GGA-PBEsol predicts that TeSeO₄ (C222₁) (remark: doubtful: the cell and its end members may not have kept one structure) has a TeO₂–SeO₂ mixing energy (P41212 endmembers as reference) of 11.01 meV atom⁻¹.
r2SCAN+D3(BJ)-ATM predicts that Te3SeO8 (C2) (remark: doubtful: it includes the strain energy of another functional's geometry) has a TeO₂–SeO₂ mixing energy (P41212 endmembers as reference) of 1.419 meV atom⁻¹.